Crystal  Symmetry  System  Functional  Remark  Result
C2 Te2 Th2 Tl1  P2₁/c, #14  -  DFT-HSE06  -  calculated band gap 0.0 eV
Pd3 Tl1  R3̄m, #166  H at an interstitial site  DFT-r2SCAN  -  binding energy of a single interstitial H atom 0.52 eV; ΔV_rel(H_i) 2.2 Å^3; change in total magnetic moment of the cell on adding one H atom 0.00 μ_B
Cd1 Cl4 Li2  Cmmm, #65  -  DFT-r2SCAN  -  crystal density 3.06 g cm⁻³; formation energy ΔEcp relative to the most competing phases 15 meV/atom; cohesive energy Ec 3.10 eV per atom
Ge1 Pt1 Rh1(301) slab  Pnma, #62  -  DFT-r2SCAN  -  surface energy σ 1.7 J/m^2
10^20.34 cm⁻³ B-doped Si after growth at 750 °C in 10^0 bar of hydrogen followed by an anneal at 500 °C  -  -  VASP (PBEsol with hybrid band edges)  -  log₁₀ of the valence-band hole concentration in cm⁻³ 20.34; common logarithm of the compensating charge per cubic centimetre 13.61; supersaturation Δμ 0.601 eV
Mo Σ5(310) with B  -  -  Ours   (PBE)  -  ideal work of separation 4.94 J/m^2; GB segregation energy -3.38 eV per solute; solute embrittlement potency (EP) -0.717 eV per solute; segregation energy for the most loosely bound solute -3.38 eV
Lu1 Te6 Zr2  P3̄1m, #162  -  DFT-PBE  -  volume per atom 33 Å^3/atom
SiGe:Ga (45% Ge, N_Ga = 10^19.5 cm⁻³, T_growth = 600 °C)  -  -  Ours   (r²SCAN)  an upper limit  common logarithm of the compensating charge per cubic centimetre 12